At the DFT-r2SCAN level, Zn₄Pd₄Y₃ [No. 71] shows a (ρλ)_max (worst transport axis) of 24.5 ×10⁻¹⁶ Ω m².